Computed values

HSEsol run on In2S (R-3m) finished: atomic volume = 24.1 Å³/atom
PET-OMAD, anharmonic (SCPH), static frequency at 300 K, on a structure that the potential relaxed and DFT didn't run on wolframite InTaO4 (P2/c), temperature: 300 finished: static SCPH frequency of the lowest zone-center optical mode at 300 K using an MLIP = 105 cm-1
r2SCAN run on Ba2PdSn6 (Amm2), (104) slab finished: surface formation energy = 0.55 J m⁻²
r2SCAN+U run on Nb-1212 (Sr2GdCu2NbO8) (I4/mcm) finished: atomic volume = 12.4 Å³/atom
r2SCAN with the gap of HSE06, with independent particles run on KTlSe (P2_1/m) finished: extinction coefficient κ of the film at a wavelength of 193 nm = 1.44, thin-film refractive index (n) at λ = 193 nm = 1.27
r2SCAN run on ZrW2O8 (C2/c) finished: bulk modulus = 99 GPa [experiment: ZrW2O8 (cubic, P213): bulk modulus 72.5 GPa]
r2SCAN run on Ba6NpO8 (Fm-3m) (remark: the magnetic order is undecided) finished: magnetic moment per atom = 0.00 Bohr magnetons per atom
PBEsol run on MgCu4Sn-type YMgNi4 finished: atomic volume = 13.7 Å³/atom
PBEsol run on Zr2N (P42/mnm) finished: resistivity ρ at 300 K = 22.4 μΩ·cm
r2SCAN, of the electrons alone, at long wavelengths run on CsHg2I5 (P21/m) finished: optical anisotropy Δn = 0.371, RI = 2.158
r2SCAN+DMFT at 600 K with a fixed double counting, paramagnetic, from the conductivity under 0.5 eV run on Fe6GaAl5 (Cmmm) finished: DMFT plasma frequency from the optical conductivity below 0.5 eV = 4.25 eV
r2SCAN run on Nb4SnC2 (Cmcm) finished: intermediate-to-maximum principal plasma frequency ratio = 0.83, planar-surface αs = 42 %, visible light transmittance of a film 10 nm thick = 23 %, −ε1/ε2 at 633 nm = 0.06, R(633 nm) = 57 %, ΔR between polarizations at 633 nm = 4 points
rev-vdW-DF2 run on Ga2Se5 (C2/m) finished: calculated E_gap = 0.95 eV
r2SCAN+rVV10 run on RaAg2GeS4 (I-42m), (100) slab (remark: perhaps lowered by a distortion) finished: surface formation energy = 0.47 J m⁻²
r2SCAN+rVV10 with independent particles and r2SCAN+rVV10's gap run on CdCN2 (R-3m), gap: own, wavelength: 589, thickness: 500 finished: spread of the absorption onset energy E_onset between polarisations = 0.13 eV, α at λ = 589 nm = 0.00 per μm, theoretical maximum solar cell efficiency for a film 500 nm thick = 0.7 %, high-frequency dielectric constant ε∞ in the independent-particle approximation = 4.48, Abbe value = 19.2
the Bethe-Salpeter equation for an X-ray absorption spectrum (on r2SCAN's bands) run on BaC4O4 (I4/mcm) finished: BSE-calculated cross-section σ at the first peak of the carbon K-edge NEXAFS spectrum = 5.80 Mb